According to r2SCAN, V_{S}× in Mg2CdZnS4 (I-42m) (S-rich regime) has an E_f (unrelaxed) of 4.53 eV and a ΔM_tot of 0.0 μB.
According to r2SCAN+rVV10, CuTa2S6 (C2/m) has a calculated 1L band gap of 0.00 eV.
According to r2SCAN+U, a random mixed crystal of Sr2V0.5Fe0.5O4 (I4/mmm) has a mixing enthalpy ΔH_mix of -49.3 meV/atom, a ΔH_mix/[x(1 − x)] of -1.379 eV per shared site, a net spin magnetic moment per atom of 0.00 μ_B/atom, a crystallographic density Dx of 5.15 g/cm³ and an excess volume relative to Vegard's law of 1.6 %.
At the r2SCAN level, the Ca3CrN3 (0 1 0) surface (Cmcm) (terminated by Ca over Ca2N3) (remark: The ionisation energy lies outside the usual range, so it may be wrong) shows a mean tensile surface stress (τ11 + τ22)/2 of 1.4 N/m.